Computed values

C5H8F4N2O [C2/c], -0.75% biaxial strain in the (001) plane by r2SCAN+D3(BJ) => calculated band gap E$_{g}$ 4.9 eV
Sc3Cu2Li [P4/mmm] by r2SCAN+SOC => formation energy per atom -0.1 eV/atom